First-principles data

| compound | case | method | total spin magnetic moment of the cell [Bohr magnetons] | max. atomic spin moment m_s [Bohr magnetons] | highest atom-resolved orbital moment m_L in absolute value [Bohr magnetons] |
|---|---|---|---|---|---|
| zinc tetracyanidoborate | V_C^0 center (site 2 of 2) in a sheet, 19 atoms/cell | PBEsol+SOC | 2 | 1.223 | 0.001 |